First-principles data

With DFT (PBEsol), we obtain for Mn(Ti) (14-fold site) in Ti3SiC (No. 63) (on 1 of 18 sublattice sites) a mean density of states in a window of roughly ±0.4 eV centred on EF of 0.629 states/eV per atom, a spin polarisation near the Fermi level of 2.90 %, a total magnetic moment per cell of 1.325 μB and a largest on-site spin moment of 1.621 μB.

Calculations on Sc2MnFeCGe2 (0 1 0) (No. 8) (film thickness 7.3 Å) with DFT (PBEsol) yield a surface energy σ of 2.23 J m-2.

With r²SCAN-L, we obtain for Nb(Zr) in ZrMoAl6 (No. 123) (on 1 of 4 sublattice sites) a mean density of states in a window of roughly ±0.4 eV centred on EF of 0.353 states/eV per atom.

Calculations on CoAs2O6 (10-11) (No. 162) (film thickness 6.1 Å) with DFT (r2SCAN) (remark: not the ground state) yield a net magnetization of 0.33 Bohr magnetons per atom.

Calculations on Hf2ZrTiN4 (No. 156) with DFT (r2SCAN) yield a cell volume per atom of 11.2 A^3/atom.

Calculations on Ce(La) in scheelite lanthanum niobate (doped with 25% cerium) with DFT (PBEsol) yield an a of 5.359 angstrom, a c-axis length of 11.45 angstrom, an average distance from the dopant site to its 8 nearest neighbors of 2.458 angstrom and a per-atom volume change ΔV/V0 of -0.779 %.

With hybrid DFT (HSE06), we obtain for Hf(Eu) in fergusonite-type europium orthoniobate (on 1 of 4 sublattice sites) a mean density of states in a window of roughly ±0.4 eV centred on EF of 0.155 states/eV per atom, a spin polarisation near the Fermi level of 100 %, a total magnetic moment per cell of 19 μB and a largest on-site spin moment of 6.345 μB.

With HLE17, we obtain for a free-standing 2D crystal of bismuth selenobromide (No. 156) (2L) a hole effective mass (harmonic mean over directions) of 1.536 mₑ.

Calculations on Zr(W) in W3Ru (No. 223) (on 1 of 24 sublattice sites) with r²SCAN+SOC yield a ΔE_sub of -0.26 eV.

With vdW-DF3-opt1, we obtain for Mg(Zn) (site 1 of 2) in Ag6Zn6Sn (No. 12) (on 1 of 12 sublattice sites) a mean density of states in a window of roughly ±0.4 eV centred on EF of 0.277 states/eV per atom.

With DFT (r2SCAN), we obtain for V(Si)^{×} (7-fold site) in Y3GaSi3 (No. 44) (35-atom cell, chemical potentials of the pure elements) an energy of formation of 2.41 eV.

Calculations on Ta(W)^{×} (site 2 of 2) in Ti2TaW2N5 (No. 156) (40-atom cell, chemical potentials of the pure elements) with hybrid DFT (HSE06) (remark: doubtful: it includes the strain energy of another functional's geometry) yield an energy of formation of -2.59 eV.